{"compound": "V2W", "space_group": "Fmmm", "method": "DFT (r2SCAN)", "magnetic moment per atom [μB/atom]": 0.0}
{"compound": "Na2ZnTiO4", "space_group": "Pc", "method": "DFT (r2SCAN)", "magnetic moment per atom [μB/atom]": 0.0}
{"compound": "tetragonal B8 Cu16 Ga6 S32 Ti1 Zn1", "space_group": "P-4, #81", "method": "r2SCANh", "magnetic moment per atom [μB/atom]": 0.0}
{"compound": "tetragonal Cu1 S6 Sc1 Ti2", "space_group": "I4_1/amd, #141", "method": "DFT (r2SCAN)", "magnetic moment per atom [μB/atom]": 0.0}
{"compound": "cubic Ba2 Hf1 O6 Sn1", "space_group": "Fm-3m, #225", "method": "DFT (r2SCAN)", "magnetic moment per atom [μB/atom]": 0.0}
{"compound": "LaTh3CN3", "space_group": "Pm-3m", "method": "HSEsol", "magnetic moment per atom [μB/atom]": 0.0}
{"compound": "monoclinic Cs3 Sn1 Te3", "space_group": "C2/c, #15", "method": "HSEsol", "magnetic moment per atom [μB/atom]": 0.0}
{"compound": "Rb2ZnBr4", "space_group": "P21/m", "method": "r2SCANh", "magnetic moment per atom [μB/atom]": 0.0}
{"compound": "hexagonal Al1 Cu2", "space_group": "P6_122, #178", "method": "DFT (r2SCAN)", "magnetic moment per atom [μB/atom]": 0.0}
{"compound": "Na6CrO4(O2)2", "space_group": "P31m", "method": "DFT (r2SCAN)", "magnetic moment per atom [μB/atom]": 0.0}
{"compound": "orthorhombic Cu3 P1 S2 Se2", "space_group": "Pmn2_1, #31", "method": "DFT (r2SCAN)", "magnetic moment per atom [μB/atom]": 0.0}
{"compound": "monoclinic Lu2 O6 Si1", "space_group": "C2/c, #15", "method": "DFT (r2SCAN)", "magnetic moment per atom [μB/atom]": 0.0}